{"formula": "Ge₃BiGaTe₆", "sg": "#160", "xc": "r2SCAN+rVV10", "lowest zone-center optical phonon frequency (negative if imaginary) [1/cm]": 15.52}
{"formula": "B₄P₃Sb", "sg": "#156", "case": "+1% uniaxial strain along [1-100]", "xc": "r²SCAN", "lowest zone-center optical phonon frequency (negative if imaginary) [1/cm]": 110.3}
{"formula": "Mg2Zn3Se4Te", "sg": "R3m", "case": "-3.6% uniaxial strain along [1-100]", "xc": "HSE06", "lowest zone-center optical phonon frequency (negative if imaginary) [1/cm]": 26.69}
{"formula": "Mg4RhPd2Au", "sg": "R-3m", "case": "+2% uniaxial strain along [0001], other dimensions held", "xc": "r²SCAN", "lowest zone-center optical phonon frequency (negative if imaginary) [1/cm]": 76.61}
{"formula": "copper niobium oxide CuNbO₃", "sg": "#12", "case": "+2% biaxial strain in the (001) plane, other dimensions held", "xc": "PBEsol", "lowest zone-center optical phonon frequency (negative if imaginary) [1/cm]": 39.23}
{"formula": "Zn3V2O8", "sg": "P-1", "xc": "r²SCAN", "lowest zone-center optical phonon frequency (negative if imaginary) [1/cm]": 61.88}
{"formula": "Y-Rh-Zn compound Y₃RhZn₂", "sg": "#123", "xc": "PBEsol", "lowest zone-center optical phonon frequency (negative if imaginary) [1/cm]": 67.89, "e-ph resistivity at 300 K (I ∥ ab) [μΩ·cm]": 27.38, "c-axis resistivity due to electron-phonon scattering at 300 K [μΩ·cm]": 60.21, "λ": 0.482, "electron MFP at 300 K [nm]": 4.367}
{"formula": "GaZnAsO", "sg": "#29", "xc": "r²SCAN", "lowest zone-center optical phonon frequency (negative if imaginary) [1/cm]": 71.30}